First-principles data

Calculations on the (110) pyroxene-type FeGeO3 surface (film thickness 13.0 Å) with GGA-PBEsol yield an electronic DOS in a window of about ±0.2 eV centered on the Fermi energy of 0.186 states/eV per atom, a spin polarisation of the electronic states near the Fermi level of -94.07 % and a highest spin magnetic moment among all atomic sites of 3.430 Bohr magnetons.
With GGA-PBEsol, we obtain for the (10-10) Y3Ir2NiAl3 surface (space group P-62m) (film thickness 12.0 Å) an electronic DOS in a window of about ±0.2 eV centered on the Fermi energy of 0.762 states/eV per atom.
Calculations on LaPd2Ga (space group R-3m) with r2SCAN+SOC yield an electronic DOS in a window of about ±0.2 eV centered on the Fermi energy of 0.518 states/eV per atom and an average Fermi velocity of 5.397 10⁵ m/s.
Calculations on the (101) Mg5Ni surface (space group P4/mmm) (film thickness 9.0 Å) with TASK (remark: doubtful) yield an electronic DOS in a window of about ±0.2 eV centered on the Fermi energy of 0.407 states/eV per atom.
With GGA-PBEsol, we obtain for the (110) MnCoPtGa surface (space group F-43m) (film thickness 6.3 Å) an electronic DOS in a window of about ±0.2 eV centered on the Fermi energy of 0.808 states/eV per atom, a spin polarisation of the electronic states near the Fermi level of -18.54 % and a highest spin magnetic moment among all atomic sites of 3.731 Bohr magnetons.
With r²SCAN, we obtain for the (10-10) Pt3Pd2Cu surface (space group P-3m1) (film thickness 4.7 Å) an electronic DOS in a window of about ±0.2 eV centered on the Fermi energy of 1.495 states/eV per atom.
With r²SCAN, we obtain for TaRuCoGa (space group F-43m) an electronic DOS in a window of about ±0.2 eV centered on the Fermi energy of 0.328 states/eV per atom, an average Fermi velocity of 3.882 10⁵ m/s, a spin polarisation of the electronic states near the Fermi level of 97.43 %, a Hill-averaged shear modulus GH of 86.43 GPa, a VRH-averaged elastic modulus E of 230.3 GPa and a C11 of 297.6 GPa.
Calculations on Pd7BiTe2 (space group I4/mmm) with GGA-PBEsol yield an electronic DOS in a window of about ±0.2 eV centered on the Fermi energy of 0.481 states/eV per atom.